Calculated properties

Within r2SCAN+D4, Hf2PSe2 [#166] is found to have a formation energy of -1.5 eV/atom.
Within r2SCAN, Cu4Te3Se [#25] is found to have a formation energy of -0.1 eV/atom.
Within r2SCAN+rVV10, AuScO2 [#194] is found to have a formation energy of -2.5 eV/atom.
Sc8As3Se4 [#12] was studied in r2SCAN, where its formation energy equals -1.6 eV/atom.
DyOsB2 [#62] was studied in r2SCAN, where its formation energy equals -0.7 eV/atom.
Ca2NiWO6 [#14] was studied in r2SCAN, where its formation energy equals -2.6 eV/atom.
Within r2SCAN+U+rVV10, Na2Ni3O5 [#12] is found to have a formation energy of -1.3 eV/atom.
Within HSE06, Y5CuTe4 [#87] is found to have a formation energy of -1.3 eV/atom.
Ag24NiP23S24 [Cm] was studied in r2SCAN, where its formation energy equals -0.1 eV/atom.
Within PBEsol, MnPt11Ge24 [P2/m] is found to have a formation energy of -0.3 eV/atom.
Within r2SCAN, Zr2Ti2Co2Ga5 [#10] is found to have a formation energy of -0.5 eV/atom.
NiGe8Si56 [#215] (no spin) was studied in r2SCAN, where its formation energy equals 0.0 eV/atom.
Ba2SiSe4 [#11] was studied in r2SCAN+rVV10, where its formation energy equals -1.7 eV/atom.
TiCoGa5 [P4/mmm] was studied in r2SCAN+rVV10, where its formation energy equals -0.3 eV/atom.
barium ditelluride [#140] was studied in optB88-vdW, where its formation energy equals -1.3 eV/atom.
Within r2SCAN, Ni2Pd13 [P-1] is found to have a formation energy of 0.0 eV/atom.
Within r2SCAN, K3Ca2TaO6 [#12] is found to have a formation energy of -2.7 eV/atom.
BaMg2(PO4)2 [#14] (no spin) was studied in r2SCAN0, where its formation energy equals -3.0 eV/atom.
Within r2SCAN+rVV10, sodium gadolinium sulfide [#166] is found to have a formation energy of -2.1 eV/atom.
Within r2SCAN+rVV10, BaSb2B2O7 [#155] is found to have a formation energy of -2.3 eV/atom.
Cs10AsNS8Cl4 [#44] was studied in HSEsol, where its formation energy equals -1.1 eV/atom.
Within r2SCANh, Hf5ZrN5 [#12] is found to have a formation energy of -1.8 eV/atom.
Within r2SCAN+rVV10, Sc6Mg2O [Fm-3m] is found to have a formation energy of -0.7 eV/atom.
Pd4Au3Al [#139] was studied in r2SCAN, where its formation energy equals -0.4 eV/atom.
IrBiSb [#14] was studied in r2SCAN, where its formation energy equals -0.3 eV/atom.
Within r2SCAN+rVV10, RbHf2Br9 [#13] is found to have a formation energy of -1.7 eV/atom.
LiNi2Cu3 [R-3m] was studied in r2SCAN, where its formation energy equals 0.0 eV/atom.
Within r2SCAN, Nb2Ru5Si3 [#166] is found to have a formation energy of -0.5 eV/atom.
NaScHfO4 [#26] was studied in r2SCAN, where its formation energy equals -3.4 eV/atom.
ScGeTe3 [#11] was studied in r2SCAN+rVV10, where its formation energy equals -0.7 eV/atom.
CaPt3P [#129] was studied in r2SCAN, where its formation energy equals -1.0 eV/atom.
Within r2SCAN, Sc8Ti9WB36 [#166] is found to have a formation energy of -1.0 eV/atom.